formula & space group & theory & crystallographic density Dx [g/cm3] & average nearest-neighbour interatomic distance [Å] & unit-cell edge length a [Å] & length of lattice vector c [Å] & average Hf-site bond length (6 nearest neighbors) [Å] \\
\hline
Mo3HfS7Te & P3m1 & r2SCAN+D3(BJ) & 5.766 & 2.466 & 3.301 & 24.97 & 2.497 \\